Crystal  Symmetry  Case  Functional  Remark  Result
CH3NHCHCH2(ads) → CH3NHCCH2(ads) + H(ads) on the Co(0001) surface  -  -  optB88-vdW//rev-vdW-DF2  the same calculation in rev-vdW-DF2 missed its lab check  intrinsic activation energy of the surface step, from the adsorbed reactant 0.54 eV; ETS relative to the gas-phase reactant -0.87 eV
gas-phase dissociative electron attachment e⁻ + GaMe(NH2)2 → Ga(NH2)2 + CH3⁻  -  -  CCSD(T)//ωB97X-D3(BJ)  not checked against measurements  thermodynamic energy threshold E_thr at 0 K 3.34 eV
NbC  Fm-3m, No. 225  Co diffusion via vacancies, C-site substitutional–vacancy pair, vacancy also on the C site  PBEsol on r2SCAN geometries  not checked against measurements; the ideal crystal is unstable in this method  solute–vacancy binding energy (positive = attractive) 0.01 eV
gas-phase homolysis Li(C3H5) → Li + C3H5• (allyl)  -  -  B2GP-PLYP-D3(BJ)//ωB97X-D3(BJ)  not checked against measurements  bond dissociation energy D_0 2.12 eV
CH2 adsorbed on bare Mo(110)  -  coverage 0.89 per nm², intact  RPBE  the same calculation in r2SCAN+rVV10 missed its lab check  adsorption energy E_ads (negative = exothermic) -4.31 eV
In  I4/mmm, No. 139  body-centred tetragonal structure, in tension along [001], other stresses relaxed  r2SCAN  in r2SCAN the structure is unstable, or nearly so, even before it's strained  ε_trans along [100] at ε_axial = +30% -6.4 %; ε_trans along [100] at ε_axial = +32.5% -6.5 %; ε_trans along [100] at ε_axial = +35% -6.7 %; ε_trans along [100] at ε_axial = +37.5% -6.8 %; ε_trans along [100] at ε_axial = +40% -6.9 %; ε_trans along [100] at ε_axial = +42.5% -7.0 %
gas-phase ion-pair formation e⁻ + SbCl2(OMe) → SbCl2⁻ + OCH3⁺ (rearranged) + e⁻  -  -  ωB97M-V//ωB97X-D3(BJ)  not checked against measurements; a ground state's spin is unsure  thermodynamic energy threshold E_thr at 0 K 8.34 eV
lone antimony (Sb) atom on free-standing monolayer h-BN with a six-atom vacancy cluster forming one ring  -  -  RPBE on r2SCAN+rVV10 geometries  the same calculation in r2SCAN+rVV10 missed its lab check  E_bind at the most favourable binding site, free-atom reference, positive when bound 4.28 eV; energy at the most stable site relative to an adatom on the pristine sheet -4.40 eV
F atom transfer from adsorbed SiF2N(CH3)2 to the Si-terminated (112) surface of tetragonal MoSi2, leaving SiFN(CH3)2*  -  -  harmonic transition-state theory on rev-vdW-DF2  this method missed its lab check on barriers  log10 of the forward rate constant in s⁻¹ at 200 °C 5.5; log10 of the forward rate constant in s⁻¹ at 300 °C 6.8; log10 of the forward rate constant in s⁻¹ at 400 °C 7.8
excess Cu atom in non-crystalline SiO2  -  charge state q = 0, lowest-energy site per supercell, averaged over supercells  PBEsol on r2SCAN geometries  not checked against measurements; a learned potential made the glass  dissolution energy relative to bulk Cu 3.62 eV; solution energy (atomic Cu reference) -0.45 eV
aluminum at the coincidence-lattice interface of copper (111) with the nitrogen-terminated (0001) face of WC-type TaN  -  Γ = 1/0.66 atoms/nm², 4:3 interface supercell, twisted by 30°, TaN lattice strained -0.6% and -0.6%  PBEsol  the same calculation in r2SCAN missed its lab check; an idealized interface, with no sites tried inside the TaN; the fracture surfaces are metastable  Rice-Wang change in work of separation per solute atom, solute on the Cu fracture surface (negative if embrittling) 0.50 eV
gas-phase reaction AlFCl2 → AlFCl + Cl  -  -  PBE0-D3(BJ)  -  length of the Al-Cl bond to the dissociating ligand before dissociation 2.064 Å; cumulative Wiberg-Mayer bond order of the leaving ligand to the remaining fragment 0.98; relaxed bond force constant k_relaxed for the bond that dissociates 289 N/m; net charge on the dissociating ligand in the undissociated reactant from Bader analysis -0.80 e; electronic dissociation energy to frozen fragments 477 kJ/mol